Calculated properties

orthorhombic As2 Ba1 Cd1 K2 [Pmc21, No. 26] was studied in r2SCAN+rVV10, where its ΔE_f equals -0.81 eV atom⁻¹.